First-principles data

r2SCAN+rVV10 run on a-Ta₂O₅ (4.7 OH/nm²), reaction O-H* + Ru(tmm)(CO)3 → O-Ru(CO)3(tmm·H)* (Ru(tmm)(CO)3 = tricarbonyl(trimethylenemethane)ruthenium) at a full inhibitor layer of butanethiol (bound by BuSH + OH* → C4H9S* + H2O; 3.1 per nm²), less one molecule per cell,, slab cell with a surface area of 1.27 nm² (remark: an unconfirmed saddle; one patch of a glass that a learned potential made; the slab has a lower form) finished: r‡(H–C) for the reacting atoms = 1.34 Å, r‡(Ru–O) for the reacting atoms = 3.22 Å, r‡(O–H) for the reacting atoms = 1.38 Å, r‡(Ru–C) for the reacting atoms = 2.39 Å
RPBE at r2SCAN's lattice run on quartz (silica) (space group #154), C(Si)–Naᵢ pair, q = +1, point group C1 finished: mean C–O distance (defect C to 3 O neighbours) = 1.395 Å
hybrid DFT (HSE06) run on Ge (germanium), Ag(Ge) defect, N↑ − N↓ equivalent to 2 μB at q = -1 and 1 μB at q = -2 (remark: the spin is unsure; other motions may carry the capture; such barriers missed their lab check, and real ones can be far lower) finished: hole capture barrier from Marcus theory (initial charge state -2) = 0.70 eV
LAK on r2SCAN geometries run on a-InGaZnO₄ (low density, 5.24 g/cc), Zn atom (bonded to 4 O; 3.08 Å from the defect) at an O vacancy holding one H (charge +1; as H on metal; the missing O was bonded to 2 Ga and 1 Zn; nearest metals Ga at 1.8 Å, Ga at 1.9 Å, Zn at 2.6 Å, Zn at 3.0 Å and Zn at 3.2 Å) (remark: such values missed their lab check; a learned potential made the glass) finished: ⁶⁷Zn quadrupole coupling C_Q (eQV_zz/h) = 28.1 MHz
ωB97M-V//r2SCAN+rVV10 run on XeF2 adsorbed on hydroxylated hexagonal La2O3(0001), with 10.0 OH per nm², coverage 0.83 per nm², intact (remark: not checked against measurements; one of several forms of this termination; the surface is metastable, as it has a lower form; at best metastable, as a reacted form is lower in r2SCAN+rVV10) finished: binding energy to the surface (negative if bound) = -0.46 eV
RPBE-D3//r2SCAN+rVV10 run on HBr on the bare (111) surface of bixbyite Y₂O₃, molecular adsorption, coverage 0.52 nm⁻² (remark: not checked against measurements; at best metastable, as a reacted form is lower in r2SCAN+rVV10) finished: binding energy to the surface (negative if bound) = -0.38 eV
LC-ωPBE-D3(BJ)/SMD//B3LYP-D4 with no outer waters run on aqueous equilibrium [VF6]⁻ + F⁻ ⇌ [VF7]²⁻ (remark: the same calculation in ωB97M-V/SMD missed its lab check; the method's mean absolute error on like measurements is 8.8 log units) finished: log10 of the stability constant at 25 °C = -10.4
HSE06 (partly with r2SCAN force constants) + T-matrix and Boltzmann transport run on ZnO (zinc oxide), Au(Zn) defect, defect charge -1, Au in a relaxed off-site position, scattering by free carriers excluded, 1e20 defects per cm³, at 300 K within the RTA (remark: the same calculation in r2SCAN missed its lab check on dopants that give free carriers; the defect's scattering is probably a little low) finished: frequency up to which the spectral thermal conductivity integrates to 50% of κ_lat = 2.3 THz, MFP at the 50% point of the phonon thermal conductivity accumulation function = 42 nm
B2GP-PLYP-D3(BJ)//ωB97X-D3(BJ) run on process AlCl(g) + e⁻ → Al⁺(g) + Cl(g) + 2e⁻ (remark: not checked against measurements) finished: thermochemical threshold Eth(0 K) = 11.03 eV
DFT (r2SCAN) run on interstitial O₂ molecule in a-InGaO with In:Ga = 1:1, in charge state 0, as molecular O₂ with triplet spin and no metal–oxygen bonds (remark: a learned potential made the glass) finished: d(O–O) = 1.204 Å, maximum harmonic wavenumber ν̃_max of the defect atoms, host held fixed = 1583 cm-1, average Bader charge of those O atoms = -0.04 e
ωB97X-D3(BJ) run on gas-phase protolysis Ru(EtCp)(dmpd) + N2H4 → Ru(NH2NH)(EtCp) + Hdmpd, Hdmpd: 2,4-dimethyl-1,3-pentadiene, dmpd: 2,4-dimethylpentadienyl finished: d(Ru-C) for the reacting bond of reactant 1 = 2.13 Å, MBO of the reacting Ru–C bond in reactant 1 = 2.96, Hirshfeld partial charge on the Ru atom of the first reactant = 0.34 e, internuclear distance of the reacting H–N bond in the second reactant = 1.02 Å, H-N Mayer BO (reacting bond, reactant 2) = 0.99
hybrid DFT (HSE06) run on diamond cubic Si (space group Fd-3m), Ge on Si's site next to a vacancy of Si, charge +1, spin 1/2, about Cs symmetry, nucleus: Si with 3 Si at 2.34 to 2.37 Å and 1 Ge at 2.40 Å, 5.99 Å from the atom with the most spin (remark: sensitive to the k-mesh; the isotropic part lacks core polarization) finished: smallest-magnitude principal value of the ²⁹Si hyperfine tensor = -10.1 MHz, ²⁹Si A-tensor principal component of second-largest magnitude = -10.5 MHz, largest-magnitude principal value of the ²⁹Si hyperfine tensor = -21.8 MHz